First-principles data

r2SCAN+SOC run on In2GaAlP4 (space group R3m) finished: heat of formation = -0.47 eV atom⁻¹
r2SCAN run on rhombohedral InAl4As2P3 (space group R3m, no. 160) finished: heat of formation = -0.61 eV atom⁻¹
PBEsol+DMFT run on monoclinic scandium niobium oxide Sc5Nb2O12 (space group C2/m, no. 12), under biaxial strain of -1.5% in the (100) plane, other dimensions fixed finished: max. long-lived d moment (PM state) = 0.088 Bohr magnetons, largest equal-time local magnetic moment of any d shell = 1.413 Bohr magnetons, m*/m_band = 1.108
PBEsol run on monoclinic scandium gallium nitride ScGaN2 (space group P2/m, no. 10) finished: average volume per atom = 10.3 Å³ per atom
PBEsol run on hexagonal lithium beryllium arsenide LiBeAs (space group P6_3/mmc, no. 194) finished: density of states within about 0.2 eV of the Fermi energy = 0.115 states/eV per atom
MACE-MPA-0 (machine-learned potential) run on tetragonal strontium copper aluminum silicide SrCuAlSi2 (space group I-4m2, no. 119) finished: average volume per atom = 18.5 Å³ per atom
PBEsol run on SrCa2Te3 (space group P-3m1) finished: heat of formation = -1.68 eV atom⁻¹
r2SCAN run on tetragonal RhPt3Zn4 intermetallic (space group P4/mmm, no. 123) finished: lowest optical phonon frequency at Γ (imaginary shown as negative) = 71.35 cm-1